NbSTe (space group P3m1) (P3m1 order with 20% unlike pairs) was studied in rev-vdW-DF2 (remark: doubtful), where its density of electronic states g(E) within roughly 0.4 eV on either side of the Fermi level equals 0.745 states/eV per atom.
A 2D sheet of VNBr was studied in PBEsol, where its net magnetic moment μ equals 0.33 μB per atom.
beta-manganese(IV) oxide (space group P4$_{2}$/mnm, #136) was studied in LDA (remark: not the ground state; doubtful), where its density of electronic states g(E) within roughly 0.2 eV on either side of the Fermi level equals 0.873 states/eV per atom, its near-E$_{F}$ spin polarization equals -9.59 % and its relative total energy (Fd$\bar{3}$m phase taken as zero) equals -105.4 meV/atom.
LiLaO2 (space group P4/mmm) was studied in HSE06@PBE, where its calculated energy band gap equals 2.56 eV.
Within PBE0@PBE, wurtzite boron monophosphide (space group P6$_{3}$mc, #186) is found to have a calculated energy band gap of 2.43 eV. As measured, BP (zinc blende, F-43m) has a band gap of 2.0 eV.
A 2D sheet of MoWS$_{4}$ (ε$_{biax}$ = +0.75% in plane) was studied in HSEsol, where its calculated energy band gap equals 2.31 eV.
L12 Fe3Ga (space group Pm-3m) (+1.5% uniaxial strain along [001]) was studied in PBEsol, where its net magnetic moment μ equals 1.74 μB per atom.
trigonal TaBiCs$_{4}$H$_{12}$ (space group P$\bar{3}$m1, #164) was studied in PBE, where its average volume per atom equals 20.2 Å^3/atom.
Within PBEsol, CdZn3S4 (space group P3m1) (+2.4% uniaxial strain along [1-100]) is found to have a mean ε$_{trans}$ of -0.723 %.
Within PBE, orthorhombic PdTiSi$_{2}$ (space group Pmc2$_{1}$, #26) (remark: doubtful: it includes the strain energy of another functional's geometry) is found to have an E$_{form}$ of -0.48 eV/atom.
Within PBE, hexagonal Co$_{9}$Fe (space group P$\bar{6}$m2, #187) is found to have an a-axis lattice constant of 2.490 Å, a c of 20.29 Å, a ρ$_{calc}$ of 8.939 g/cm³, a ⟨d$_{NN}$⟩ of 2.470 Å, a minimum distance from Co to its nearest neighbors of 2.464 Å and a largest Co–ligand distance in the first coordination shell of 2.548 Å.
rhombohedral BiCsF$_{4}$ (space group R$\bar{3}$m, #166) was studied in LDA (remark: without LO-TO splitting), where its highest optical phonon frequency at Γ equals 445 cm⁻¹.
Within r2SCAN, Zr2Ge2SO (space group P4mm) is found to have an average volume per atom of 16.2 Å^3/atom.
Within LDA, rhombohedral Cd$_{2}$SSe (space group R$\bar{3}$m, #166) is found to have a Debye temperature from elastic constants of 280.6 K.
rhombohedral Zn$_{5}$CaO$_{6}$ (space group R3, #146) was studied in SevenNet-0 (machine-learned potential), where its bulk modulus K equals 113 GPa.
La2Au2MgSn (space group P3m1) was studied in SCAN, where its calculated energy band gap equals 0.00 eV.
Within PBEsol, cubic barium zirconium oxide (P = 3 GPa) (remark: doubtful) is found to have a hole effective mass (harmonic mean over directions) of 1.118 m_e.
Within PBE, In2GaAlSe6 (space group R3) (+3% uniaxial strain along [0001], other dimensions held) is found to have a ⟨d$_{NN}$⟩ of 2.632 Å, a minimum distance from In to its nearest neighbors of 2.724 Å and a largest In–ligand distance in the first coordination shell of 2.969 Å.
Within MACE-MPA-0 (machine-learned potential), monoclinic WHfSi$_{4}$ (space group P2/c, #13) is found to have an E$_{form}$ of -0.34 eV/atom.
Within EAM (force field), Ni3Cu4 (space group I4/mmm) (at 12 GPa) is found to have an average volume per atom of 10.8 Å^3/atom.
CuCo (space group P-6m2) was studied in PBE (remark: doubtful), where its density of electronic states g(E) within roughly 0.2 eV on either side of the Fermi level equals 0.979 states/eV per atom, its unscreened plasma energy averaged over polarisation directions equals 6.375 eV and its unscreened plasma frequency along c equals 5.571 eV.
rhombohedral Ir$_{3}$RuO$_{8}$ (space group R$\bar{3}$, #148) (under biaxial strain of -2.4% in the (0001) plane) was studied in PBE, where its a-axis lattice constant equals 6.784 Å, its c equals 8.654 Å, its ρ$_{calc}$ equals 11.64 g/cm³, its ⟨d$_{NN}$⟩ equals 1.971 Å, its minimum distance from O to its nearest neighbors equals 1.965 Å and its largest O–ligand distance in the first coordination shell equals 2.020 Å.
hexagonal ZrHfCN (space group P$\bar{6}$m2, #187) (under biaxial strain of -2% in the (0001) plane) was studied in AM05, where its density of states at the Fermi level equals 0.246 states/eV per atom, its elastic strain energy equals 18.44 meV/atom and its average in-plane stress (tensile positive) equals -12.49 GPa.
Within PET-MAD-S 1.6 (machine-learned potential), titanium(IV) oxide-II (under biaxial strain of -3% in the (010) plane) is found to have an elastic strain energy of 20.76 meV/atom and an average in-plane stress (tensile positive) of -11.02 GPa.